Calculated properties

Compound  Space group  Case  Functional  Result
trigonal AlGa2P3  P3m1, No. 156  +2.4% [1-100] uniaxial strain, lateral dimensions fixed  PBEsol  mean distance to the nearest neighbour 2.373 Å; shortest distance from Ga to its first shell of neighbours 2.366 Å; longest distance from Ga to its first shell of neighbours 2.397 Å
rhombohedral InSb3S6  R3m, No. 160  applied [11-20]–[1-100] shear of +2.25%  PBE+D3(BJ)  mean distance to the nearest neighbour 2.651 Å; shortest distance from Sb to its first shell of neighbours 2.621 Å; longest distance from Sb to its first shell of neighbours 2.877 Å
AuBSe2  P3m1  -4.5% biaxial strain in the (0001) plane, other dimensions held  PBE+D3(BJ)  mean distance to the nearest neighbour 2.210 Å; shortest distance from B to its first shell of neighbours 1.971 Å; longest distance from B to its first shell of neighbours 1.975 Å
tetragonal PdCoFe2  P4/mmm, No. 123  in the Fe2CoNi lattice  PBEsol  mean distance to the nearest neighbour 2.394 Å; mean distance from the Pd site to its 14 nearest neighbours 2.633 Å
rhombohedral Zn2Mg3O5  R-3m, No. 166  +3% [0001] uniaxial strain, lateral dimensions fixed  PBE  mean distance to the nearest neighbour 2.156 Å; shortest distance from Mg to its first shell of neighbours 2.137 Å; longest distance from Mg to its first shell of neighbours 2.155 Å
monoclinic KSbS2  C2/c, No. 15  applied [001]–[010] shear of +1.12%  r2SCAN  mean distance to the nearest neighbour 2.633 Å; shortest distance from K to its first shell of neighbours 3.218 Å; longest distance from K to its first shell of neighbours 3.238 Å
orthorhombic PbO (plumbous oxide)  Pmn2_1, No. 31  +1.5% biaxial (010) strain at constant perpendicular cell length  rev-vdW-DF2  mean distance to the nearest neighbour 2.248 Å; shortest distance from O to its first shell of neighbours 2.248 Å; longest distance from O to its first shell of neighbours 2.390 Å
tetragonal Hf2PbBaO6  P4/mmm, No. 123  applied [110]–[001] shear of +4.5%  PBEsol  mean distance to the nearest neighbour 2.221 Å; shortest distance from Hf to its first shell of neighbours 2.046 Å; longest distance from Hf to its first shell of neighbours 2.080 Å
cubic RuSi2  Fm-3m, No. 225  in the NiSi2 lattice  PBE  mean distance to the nearest neighbour 2.358 Å; mean distance from the Ru site to its 8 nearest neighbours 2.358 Å
LaAsO4  Cmc21  on the lattice of LaTaO4  PBE  mean distance to the nearest neighbour 1.907 Å; mean distance from the As site to its 6 nearest neighbours 2.000 Å
SnZrSe4  -  nanosheet, uniaxially strained in-plane by +4.8%, normal to a shortest lattice vector, remaining dimensions unchanged  PBEsol  mean distance to the nearest neighbour 2.686 Å; height between the outermost atoms 3.121 Å; shortest distance from Se to its first shell of neighbours 2.676 Å; longest distance from Se to its first shell of neighbours 2.842 Å
CdS  P63mc  on the lattice of CdSe  LDA  mean distance to the nearest neighbour 2.606 Å; mean distance from the S site to its 4 nearest neighbours 2.609 Å